{"formula": "HfZr2N3", "sg": "P-3m1", "xc": "DFT-PBE", "lattice parameter a [Å]": 3.235, "c-axis length [Å]": 7.942, "crystal density [g cm⁻³]": 9.299, "mean nearest-neighbor separation [Å]": 2.273}